DFT results

## amorphous In-Ga-Zn oxide (In:Ga:Zn = 1:4:1), O atom (bonded to 1 Ga and 2 Zn; 3.26 Å from the defect) at interstitial H (charge -1; as H on metal; nearest metals Ga at 1.7 Å, Zn at 1.8 Å, Ga at 2.8 Å, Ga at 3.0 Å and Ga at 3.1 Å)
LAK on r2SCAN geometries results
remark: such values missed their lab check; a learned potential made the glass; usually not the lowest form at this charge
¹⁷O C_Q: 4.30 MHz

## amorphous In-Ga-Zn oxide (In:Ga:Zn = 2:1:2), O atom (of a hydroxyl; neighbours Zn at 2.03 Å (which has 4 O), In at 2.15 Å (6 O), In at 2.29 Å (6 O); H at 1.011 Å; 1.01 Å from the defect) at interstitial H (charge +1; as a hydroxyl; nearest metals In at 2.6 Å, Zn at 2.7 Å, In at 2.7 Å, Ga at 2.7 Å and In at 3.0 Å)
LAK on r2SCAN geometries results
remark: such values missed their lab check; a learned potential made the glass
¹⁷O C_Q: -4.36 MHz
quadrupolar asymmetry: 0.29

## amorphous In-Ga-Zn oxide (In:Ga:Zn = 5:1:6), O atom (bonded to 1 In and 3 Zn; 3.69 Å from the defect) at an O vacancy with one H 2.5 Å away (charge -1; as H on metal; the missing O was bonded to 2 In and 2 Zn; the metals nearest to the vacant site are In at 1.6 Å, In at 1.9 Å, In at 2.5 Å, Zn at 2.5 Å and Zn at 2.8 Å)
r2SCAN results
remark: such values missed their lab check; a learned potential made the glass; it may ionize in a larger cell; metals trap two of the electrons, and in HSE06 such forms are almost never as stable as charge +1; includes a lasting rearrangement of the glass; the sign means little, as η is near 1
¹⁷O C_Q: -1.92 MHz
quadrupolar asymmetry: 0.99

## amorphous Ga-Zn mixed oxide with a molar Ga-to-Zn ratio of 1:1, O atom (bonded to 2 Ga and 1 Zn; 3.19 Å from the defect) at interstitial H (charge -1; as H on metal; nearest metals Zn at 1.6 Å, Ga at 2.1 Å, Ga at 2.4 Å, Zn at 3.0 Å and Zn at 3.1 Å)
HSE06 on r2SCAN geometries results
remark: such values missed their lab check; a learned potential made the glass; usually not the lowest form at this charge; the sign means little, as η is near 1
¹⁷O C_Q: -4.22 MHz

## amorphous In-Ga oxide (In:Ga = 2:1), O atom (bonded to 2 In and 1 Ga; to 3 In and 1 Ga without the defect; 2.78 Å from the defect) at an O vacancy with one H 2.6 Å away (charge -1; as H on metal; the missing O was bonded to 3 In and 1 Ga; the metals nearest to the vacant site are In at 1.7 Å, Ga at 2.2 Å, In at 2.2 Å, Ga at 2.5 Å and Ga at 3.5 Å)
r2SCAN results
remark: such values missed their lab check; a learned potential made the glass; metals trap two of the electrons, and in HSE06 such forms are almost never as stable as charge +1
¹⁷O C_Q: 4.47 MHz
quadrupolar asymmetry: 0.57

## amorphous In-Zn mixed oxide with a molar In-to-Zn ratio of 1:2, O atom (bonded to 1 In and 3 Zn; 2.88 Å from the defect) at an O vacancy (charge +2; the missing O was bonded to 4 Zn; nearest metals Zn at 2.0 Å, Zn at 2.1 Å, Zn at 2.3 Å, Zn at 2.5 Å and Zn at 3.5 Å)
LAK on r2SCAN geometries results
remark: such values missed their lab check; a learned potential made the glass; includes a lasting rearrangement of the glass
¹⁷O C_Q: 1.53 MHz

## amorphous InGaZnO_x (In/Ga/Zn molar ratio 3/2/1), O atom (bonded to 1 In, 2 Ga and 1 Zn; 3.40 Å from the defect) at interstitial H (charge +1; as a hydroxyl; nearest metals Zn at 2.4 Å, In at 2.6 Å, Zn at 2.8 Å, Ga at 3.2 Å and Ga at 3.4 Å)
r2SCAN results
remark: such values missed their lab check; a learned potential made the glass
¹⁷O C_Q: 2.42 MHz
quadrupolar asymmetry: 0.30

## amorphous InGaZnO_x (In/Ga/Zn molar ratio 1/1/2), O atom (bonded to 3 In and 1 Zn at 2.03 to 2.39 Å), defect-free, quenched sample 8
r2SCAN results
remark: such values missed their lab check; a learned potential made the glass
¹⁷O C_Q: 1.98 MHz
quadrupolar asymmetry: 0.75

## amorphous InGaZnO_x (In/Ga/Zn molar ratio 2/3/1), O atom (bonded to 2 In and 2 Ga; to 2 In and 1 Ga without the defect; 3.65 Å from the defect) at an O vacancy holding one H (charge -1; as H on metal; the missing O was bonded to 1 In, 2 Ga and 1 Zn; nearest metals In at 1.6 Å, Ga at 2.0 Å, Ga at 2.1 Å, Zn at 2.7 Å and Ga at 3.5 Å)
HSE06 on r2SCAN geometries results
remark: such values missed their lab check; a learned potential made the glass; it may ionize in a larger cell; metals trap two of the electrons, and in HSE06 such forms are almost never as stable as charge +1
¹⁷O C_Q: -2.84 MHz

## amorphous In-Zn oxide (In:Zn = 5:1), O atom (bonded to 3 In and 1 Zn; 3.74 Å from the defect) at interstitial H (charge -1; as H on metal; nearest metals In at 1.9 Å, In at 1.9 Å, In at 3.1 Å, In at 3.3 Å and Zn at 3.4 Å)
LAK on r2SCAN geometries results
remark: such values missed their lab check; a learned potential made the glass; usually not the lowest form at this charge
¹⁷O C_Q: 2.81 MHz

## amorphous In-Zn mixed oxide with a molar In-to-Zn ratio of 2:1, O atom (bonded to 2 In and 2 Zn; 3.99 Å from the defect) at an O vacancy with one H 3.3 Å away (charge -1; as H on metal; the missing O was bonded to 3 In and 1 Zn; the metals nearest to the vacant site are In at 1.8 Å, In at 1.9 Å, In at 2.0 Å, In at 3.4 Å and In at 3.5 Å)
LAK on r2SCAN geometries results
remark: such values missed their lab check; a learned potential made the glass; metals trap two of the electrons, and in HSE06 such forms are almost never as stable as charge +1
¹⁷O C_Q: 2.07 MHz

## amorphous In-Zn mixed oxide with a molar In-to-Zn ratio of 1:1, O atom (bonded to 3 In and 1 Zn; 3.03 Å from the defect) at an O vacancy with one H 4.6 Å away (charge -1; as H on metal; the missing O was bonded to 3 In and 1 Zn; the metals nearest to the vacant site are In at 1.7 Å, In at 2.3 Å, In at 2.5 Å, In at 2.5 Å and Zn at 3.5 Å)
r2SCAN results
remark: such values missed their lab check; a learned potential made the glass; it may ionize in a larger cell; metals trap two of the electrons, and in HSE06 such forms are almost never as stable as charge +1
¹⁷O C_Q: 4.10 MHz
quadrupolar asymmetry: 0.70